DFT results

We ran MACE-MPA-0 (machine-learned potential) on Ag4Bi3Cu4Sb (P-43m) and found that its Hill shear modulus is 16.98 GPa, its VRH Young's modulus is 46.63 GPa, its maximum zone-centre vibrational frequency of the computational cell is 145.8 cm-1, its enthalpy of mixing ΔH_mix from the F-43m end members AgCuSb and AgCuBi is -0.672 meV per atom, its Poisson's ratio (Voigt–Reuss–Hill average) is 0.373 and its longitudinal wave velocity of the polycrystalline aggregate is 3.005 km/s.
We ran PET-MAD-S 1.6 (machine-learned potential) on AlCu2S3SeTl (P1) (remark: without LO-TO splitting) and found that its highest Γ-point phonon frequency is 410 cm-1.
We ran r²SCAN on MnO3Sr2 (Immm) (+1% uniaxial strain along [010]) and found that its maximum first-shell bond length around oxygen is 1.966 angstrom and its strain averaged over the two transverse directions is -0.241 %.
We ran r²SCAN on Mg2Cd2S3Te (R3m) and found that its lowest zone-centre optic mode frequency (negative when imaginary) is 33.41 cm-1.
When BaCa2ZnO4 (Cmmm) is calculated with GGA-PBEsol, the volume per atom is 14.1 Å^3/atom.
We ran MACE-MPA-0 (machine-learned potential) on LaGd2Al3Te6 (P1) and found that its shear sound speed (polycrystalline) is 2.084 km/s and its Debye temperature from elastic constants is 226.1 K.
When MgO2Sr (P3_121) is calculated with LDA, the theoretical bandgap is 3.16 eV.
When BeHg4S4Se (R3m) is calculated with HSE06, the theoretical bandgap is 0.44 eV.
When CoFe2 (P-3m1) is calculated with r²SCAN, the lowest zone-centre optic mode frequency (negative when imaginary) is 213.8 cm-1.
We ran MACE-MPA-0 (machine-learned potential) on VPdGa (P-62m) and found that its second-order elastic constant C44 is 34.54 GPa, its Poisson's ratio (Voigt–Reuss–Hill average) is 0.326, its longitudinal wave velocity of the polycrystalline aggregate is 4.632 km/s, its shear sound speed (polycrystalline) is 2.352 km/s and its Debye temperature from elastic constants is 322.5 K.
We ran HSE06 on RbCdYBrCl5 (P1) and found that its theoretical bandgap is 5.21 eV.
We ran r²SCAN on Ca2KO5Ta (Immm) (remark: doubtful) and found that its orientationally averaged effective hole mass (harmonic average) is 2.036 m_e.
When Se4Sn5Te (I4/mmm) is calculated with r²SCAN, the formation energy is -0.36 eV/atom.
We ran r²SCAN on F4La2SrTe2 (I4/mmm) (on the lattice of SrLa2Se2F4) (remark: doubtful) and found that its average ε∞ is 6.072 and its isotropically averaged refractive index n(λ → ∞) is 2.464.
When PtSi2 (Pnnm) is calculated with PET-MAD-S 1.6 (machine-learned potential), the volume per atom is 16.0 Å^3/atom.
When Ga2HgSe2Te2 (C2) is calculated with GGA-PBEsol, the compression modulus is 34 GPa.
We ran BEEF-vdW on CS14 (R-3m) (at 4.5 GPa) (remark: without LO-TO splitting) and found that its highest Γ-point phonon frequency is 1521 cm-1.
We ran MACE-MPA-0 (machine-learned potential) on GaHfSe (P4/nmm) (remark: without LO-TO splitting) and found that its highest Γ-point phonon frequency is 179 cm-1.
When Au2CuNiSn2 (Immm) (at 4 GPa) is calculated with HSE06, the lowest zone-centre optic mode frequency (negative when imaginary) is 49.33 cm-1.
We ran TASK on AgLa5S8 (I-4) and found that its theoretical bandgap is 2.36 eV.
We ran BLYP on NbW2 (Cmme) and found that its density of electronic states g(E) within roughly 0.2 eV on either side of the Fermi level is 0.514 states/eV per atom.
When KRhSe2 (P-3m1) is calculated with HSE06, the theoretical bandgap is 1.81 eV.
We ran HSE06 on BiF6K2Rb (R3) (+3% biaxial strain in the (11-20) plane, other dimensions held) and found that its theoretical bandgap is 6.24 eV.
We ran optB88-vdW on Lu2SeSn (R-3m) (on the lattice of La2SnSe) and found that its density of electronic states g(E) within roughly 0.2 eV on either side of the Fermi level is 0.162 states/eV per atom and its Fermi velocity averaged over the Fermi surface is 3.935 10⁵ m/s.
We ran HSE06 on CoMo3 (Immm) and found that its compression modulus is 248 GPa.
We ran GGA-PBEsol on CaRuZn2 (P4/mmm) (remark: without LO-TO splitting) and found that its highest Γ-point phonon frequency is 234 cm-1.
We ran N12-SX on CSi7 (Pmm2) (on the lattice of Ge7C) and found that its theoretical bandgap is 0.61 eV.
When AlInLa2 (P4/mmm) is calculated with GGA-PBEsol, the volume per atom is 28.0 Å^3/atom.
When Sn3SiGe4 (Amm2) (+1% biaxial strain in the (100) plane) is calculated with rev-vdW-DF2, the lowest zone-centre optic mode frequency (negative when imaginary) is 39.65 cm-1.
When TaNiCuAl (F-43m) is calculated with GGA-PBEsol, the density of electronic states g(E) within roughly 0.2 eV on either side of the Fermi level is 0.473 states/eV per atom, the Fermi velocity averaged over the Fermi surface is 4.457 10⁵ m/s, the Hill shear modulus is 58.81 GPa, the VRH Young's modulus is 160.2 GPa, the second-order elastic constant C11 is 232.9 GPa and the second-order elastic constant C12 is 174.3 GPa.
We ran PET-OMAD-S (machine-learned potential) on Hf2PdPt3 (P4mm) and found that its lowest zone-centre optic mode frequency (negative when imaginary) is 68.05 cm-1.
We ran HSEsol on CMo3N3Ti (Pm-3m) and found that its lowest zone-centre optic mode frequency (negative when imaginary) is -280.7 cm-1.